crystal  case  method  remark  result
bare silicon (001) surface with a 2×1 reconstruction  band of the symmetric Si-H stretch of SiH2 bonded to Si (one mode per cell) at the reacting site after the step Si2H6(g) → Si2H5* + H* (at the two atoms of one dimer (bare Si and bare Si)), 2.4 nm² per periodic cell  rev-vdW-DF2  not checked against measurements; the product may have lower forms  infrared band strength per cell for out-of-plane polarisation 4.2 km/mol
OH-terminated α-cristobalite SiO2(101) with 4.9 single Si-OH groups per nm²  band of the O-H stretch of hydrogen-bonded OH bonded to Si (the lower in wavenumber of 2 such; one mode per cell) at the reacting site after the step O-SiH2I* + H2O → O-SiH2(OH)* + HI (earlier: SiH2I2 binds at O-H and loses I as HI), 1.6 nm² per periodic cell  GGA-PBEsol  not checked against measurements; the product may have lower forms; rough, from few k-points  in-plane IR intensity per cell (x + y) 1300 km/mol